Formula  Symmetry  Functional  Result
La2Au2Zn3  C2/m  r²SCAN  44 component of the elastic stiffness tensor in Voigt notation 23.0 GPa; 55 component of the elastic stiffness tensor in Voigt notation 17.4 GPa; 66 component of the elastic stiffness tensor in Voigt notation 27.4 GPa; 15 component of the elastic stiffness tensor in Voigt notation 3.0 GPa; 25 component of the elastic stiffness tensor in Voigt notation -18.1 GPa; 35 component of the elastic stiffness tensor in Voigt notation -4.8 GPa
ZnAg2Y6  Immm, orthorhombic  r²SCAN  ⟨q_Bader⟩(Y) 1.03 e; ⟨q_Bader⟩(Ag) -1.96 e; ⟨q_Bader⟩(Zn) -2.27 e
Mn5CrV4  P4/mmm, tetragonal  r²SCAN  reflection dip wavelength λ_dip 470 nm; reflectivity at the dip 45 %
ordered RbBr0.25Cl0.75  Cmmm, orthorhombic  r²SCAN  r²SCAN bandgap excluding SOC 5.28 eV
NiBiO3  R-3, rhombohedral  r2SCAN+U  plasma frequency 1.34 eV; r.m.s. Fermi speed 1.62 ×10⁵ m/s; ρ0 × λ 79.5 ×10⁻¹⁶ Ω m²; lowest plasma frequency ωp 1.29 eV; maximum plasma energy ħω_p 1.42 eV; ρλ product along the best axis 60.0 ×10⁻¹⁶ Ω m²
Zn2EuAs2  P-3m1, trigonal  r²SCAN  plasma frequency 1.05 eV; r.m.s. Fermi speed 3.27 ×10⁵ m/s; ρ0 × λ 165 ×10⁻¹⁶ Ω m²; lowest plasma frequency ωp 0.52 eV; maximum plasma energy ħω_p 1.23 eV; ρλ product along the best axis 126 ×10⁻¹⁶ Ω m²
MoTl6O12  R-3, rhombohedral  r²SCAN  E above hull 11 meV/atom; cohesive energy of the solid 3.79 eV atom⁻¹; mass density 9.73 g/cm^3; DFT+SOC formation energy -1.014 eV atom⁻¹
NiLi3NaTeO6  C2, monoclinic  HSE06  largest sphere-integrated Ni moment magnitude 1.71 μB